{"formula": "CpZr(NMe2)3/Pd(111) (clean surface)", "case": "molecular adsorption, coverage 0.95 nm⁻²", "xc": "vdW-DF2", "remark": "may include a relaxation of the slab itself", "shortest bond from adsorbate N to surface Pd [angstrom]": 2.29}